We ran r2SCAN+rVV10 on H2Si2O3 (R-3) and found that its net magnetic moment is 0.00 μB/atom.
When KNaLa2O4 (Pmma) is calculated with r2SCAN+rVV10, the net magnetic moment is 0.00 μB/atom.
We ran DFT (PBE) on cubic TaCs2Cl6 (#225) and found that its net magnetic moment is 0.11 μB/atom.
We ran DFT (PBE) on monoclinic NdSrON (#14) (remark: 4f moments left out) and found that its net magnetic moment is 0.00 μB/atom.
When monoclinic KAs2Te (#15) is calculated with r2SCAN+rVV10, the net magnetic moment is 0.00 μB/atom.
When tetragonal PdNa3H5 (#127) is calculated with r2SCAN meta-GGA, the net magnetic moment is 0.00 μB/atom.
We ran r2SCAN+U on Sr2CaUO6 (P21/c) and found that its net magnetic moment is 0.00 μB/atom.
We ran r2SCAN+U+rVV10 on tetragonal FeZnOCl3 (#115) and found that its net magnetic moment is 0.00 μB/atom.
We ran r2SCAN meta-GGA on orthorhombic AlGaAs2 (#33) and found that its net magnetic moment is 0.00 μB/atom.
When tetragonal Zn2Mg2CsP3 (#123) is calculated with r2SCAN meta-GGA, the net magnetic moment is 0.00 μB/atom.
We ran r2SCAN meta-GGA on orthorhombic ScNaSe2 (#65) and found that its net magnetic moment is 0.00 μB/atom.
We ran r2SCAN meta-GGA on CaV2N2 (R-3m) and found that its net magnetic moment is 0.00 μB/atom.